Crystal	Space group	Method	Remark	Result
Cu₉O₁₀	No. 2	r2SCAN+U+rVV10	the magnetic order is undecided	largest atomic moment 0.63 μB; magnetisation 0.00 T; size of the spin polarisation at Fermi level 0.00 %; lead of parallel spins over the best other order -30 meV per magnetic atom
Ca₂BeSb₂	No. 122	r2SCAN+rVV10	-	density 4.28 g/cm³; energy above competing phases -17 meV/atom; cohesive energy 3.67 eV/atom